Calculated properties

PET-MAD-S 1.6 (machine-learned potential) run on Hf12In3Ga (space group P4/mmm), neutral Hf vacancy (site 5 of 5), 32-atom cell, from the pure elements finished: defect formation enthalpy ΔHf = 2.01 eV
DFT (r2SCAN) run on Al6P3AsSb2 (space group P3m1), substitutional Ge on the Al site (GeAl) (site 4 of 6), 1 of 18 replaced (remark: doubtful) finished: substitution energy = 1.49 eV
PET-OMat-S (machine-learned potential) run on PdCu4Sb (space group F-43m), substitutional Li on the Cu site (LiCu), 1 of 16 replaced finished: substitution energy = -0.58 eV
DFT (r2SCAN) run on CdZn3S2Se2 (space group R3m), neutral missing Zn atom (VZn) (next to 4 S), 32-atom simulation cell finished: mean outward displacement of first-shell atoms from the defect site = 0.009 Å, max. displacement of host atoms = 0.219 Å
r2SCAN+SOC run on SrPdSb (space group I41md), (100) surface, 11.2 Å film finished: work function φ = 3.45 eV
BEEF-vdW run on Hf5Zr2C7 (space group I4/mmm) finished: density of states N(E) averaged over approximately EF ± 0.4 eV = 0.148 states/eV per atom
r2SCAN+D3(BJ) run on HfZrSn2Se8 (space group P3m1), Sb substituting for Sn (site 1 of 2), 1 in 6 finished: calculated width of the largest electronic gap close to EF = 0.214 eV, calculated E_gap (HOMO-LUMO) = 0.000 eV
DFT (r2SCAN) run on TaMo3CN3 (space group P3m1), neutral missing N atom (VN) (site 1 of 3), 32-atom simulation cell finished: density of states N(E) averaged over approximately EF ± 0.4 eV = 0.325 states/eV per atom
optB88-vdW run on Ga3As2Sb (space group R3), neutral missing Ga atom (VGa) (site 4 of 4), 24-atom simulation cell (remark: doubtful: the moment doesn't fit the electron count, so bands are partly filled on this k-mesh) finished: net spin magnetization integrated over the cell = 1.179 μ_B, highest spin magnetic moment among all atomic sites = 0.103 μ_B
r2SCAN+D3(BJ)-ATM run on ZrGeSiN4 (space group I2_12_12_1), neutral missing N atom (VN) (4-fold site), vs. pure elements, 28 atoms/cell finished: defect formation enthalpy ΔHf = 3.11 eV
DFT-PBEsol run on PdAu8 (space group I4/mmm) (remark: without LO-TO splitting) finished: maximum zone-center phonon frequency (no LO-TO splitting) = 154 cm-1
DFT (r2SCAN) run on Sc2In2S (space group R-3m) finished: cell parameter a = 3.527 Å, cell length c = 31.45 Å, ρ = 5.171 g/cm³, mean nearest-neighbour (NN) spacing = 2.645 Å, minimum interatomic distance = 2.530 Å
SevenNet-l3i5 (machine-learned potential) run on Y8As3Te4Se (space group R-3m), neutral missing Y atom (VY) (next to 3 As and 3 Te), vs. pure elements, 32 atoms/cell finished: defect formation enthalpy ΔHf = 1.75 eV
DFT (r2SCAN) run on Sn5Ge7 (space group P3), Al substituting for Sn (next to 1 Ge and 3 Sn), 1 in 15 finished: cell parameter a = 7.341 Å, cell length c = 7.055 Å, average distance from the impurity site to the 4 nearest atoms = 2.604 Å, volumetric strain based on volume per atom = -1.142 %
HSE12s run on α-TiCr2 finished: density of states N(E) averaged over approximately EF ± 0.4 eV = 0.428 states/eV per atom
r2SCAN+rVV10 run on Cd3InAlO6 (space group R3m), neutral missing Cd atom (VCd) (site 3 of 3), vs. pure elements, 33 atoms/cell finished: defect formation enthalpy ΔHf = 5.73 eV
MS-B86bl run on ZrTiSn, film with its surfaces parallel to the (001) planes, ≈8-Å-thick layer with the outermost Sn substituted by Si, indices in the ordered crystal's lattice basis finished: work function φ = 3.22 eV
HSE03 run on Mg3La3AuIn2 (space group P-62m), (10-10) surface, 6.6 Å slab finished: calculated E_gap = 0.00 eV
DFT (LDA) run on BaCaCdAsBi (space group Cmc2_1), (110) surface, 8.9 Å slab finished: conduction band minimum below the vacuum level = 2.87 eV
rVV10 run on Hg6SSe5 (space group C2), substitutional Sb on the Se site (SbSe) (site 2 of 3), 1 of 15 replaced (remark: doubtful) finished: net spin magnetization integrated over the cell = 0.319 μ_B, highest spin magnetic moment among all atomic sites = 0.076 μ_B
DFT-PBEsol run on Au2SiTe4 (space group I-42m) finished: density of states N(E) averaged over approximately EF ± 0.2 eV = 0.607 states/eV per atom, VRH shear modulus G = 9.81 GPa, E_Hill = 27.05 GPa, C11 = 40.98 GPa, C12 = 30.69 GPa, C13 = 35.79 GPa
GAM run on Ca2RhPt3Ga4 (space group P-4m2), neutral C interstitial, 30-atom cell, from the pure elements (remark: doubtful: it includes the strain energy of another functional's geometry) finished: defect formation enthalpy ΔHf = 3.52 eV
hybrid DFT (HSE06) run on NbRuCu (space group I4mm) (remark: doubtful: it includes the strain energy of another functional's geometry) finished: E_form = -0.20 eV atom⁻¹
DFT (r2SCAN) run on ZrCoGe (space group Pnma), (010) surface, 5.8 Å slab finished: work function φ = 4.23 eV
WC run on PtAu2Zn (space group I-4m2), neutral Pt-on-Au antisite defect (PtAu) (site 2 of 2), 32-atom simulation cell finished: density of states N(E) averaged over approximately EF ± 0.4 eV = 0.286 states/eV per atom
hybrid DFT (HSE06) run on Hf5TiCN5 (space group Pm), neutral C-on-N antisite (site 4 of 5), 24-atom cell finished: density of states N(E) averaged over approximately EF ± 0.4 eV = 0.240 states/eV per atom
HSE12 run on MgMn2F6 (space group R-3), (0001) surface, 20.3 Å slab (remark: doubtful: the cell's symmetry or starting geometry may have kept it from a lower structure) finished: ionization potential = 8.89 eV
hybrid DFT (HSE06) run on AgSn2Bi (space group Cmcm), (001) surface, 12.8 Å slab (remark: doubtful) finished: density of states N(E) averaged over approximately EF ± 0.2 eV = 0.461 states/eV per atom
DFT (r2SCAN) run on Ba2IrO4 (space group I4/mmm), Al substituting for Ir, 1 in 5 finished: substitution energy = -6.26 eV
HISS run on BaPdTe, film with its surfaces parallel to the (110) planes, ≈11-Å-thick layer with the outermost Ba substituted by Sr, indices in the ordered crystal's lattice basis finished: conduction band minimum below the vacuum level = 2.87 eV
PET-MAD-S 1.6 (machine-learned potential) run on MgPt2AlGa (space group Fmm2) finished: atomic volume = 16.7 Å3/atom
DFT (r2SCAN) run on CrFe2Ga (space group F-43m) finished: cell parameter a = 5.862 Å, ρ = 7.697 g/cm³, mean nearest-neighbour (NN) spacing = 2.538 Å, average distance from Ga to its 8 nearest neighbors = 2.538 Å